Hf2Mo3Cr (space group R-3m, No. 166), neutral Cr-on-Mo antisite defect, 24-atom cell, chemical potentials of the pure elements by MACE-MPA-0 (machine-learned potential) → formation energy 0.10 eV
Ba5SnS6 (space group C2/m, No. 12), neutral Ar in an interstitial position, 36-atom cell, chemical potentials of the pure elements by SCAN+rVV10 (remark: doubtful: it includes the strain energy of another functional's geometry) → formation energy 2.22 eV
TiNb2Ru6Al3 (space group I4/mmm, No. 139) by r2SCAN meta-GGA → density of states within about 0.4 eV of the Fermi level 0.475 states/eV per atom
Mn5B3 (space group Fmmm, No. 69) by r2SCAN meta-GGA → lattice constant a 7.598 Å, lattice constant b 7.598 Å, lattice constant c 10.11 Å
HfNbV2C4 (space group R3m, No. 160) by PBEsol+DMFT → largest lasting moment of a d shell in the paramagnet 0.153 μB, largest instantaneous moment of a d shell 1.755 μB
PbCd3Se2Te2(010) surface (space group Amm2, No. 38), film 10.1 angstroms in thickness by r2SCAN meta-GGA → theoretical band gap 1.91 eV
YAlGe2O7 (space group C2, No. 5) by HSE06 hybrid DFT → lattice constant a 6.592 Å, lattice constant b 8.425 Å, lattice constant c 4.750 Å
K3Na3Bi2 (space group Cm, No. 8) by SG4 → theoretical band gap 0.00 eV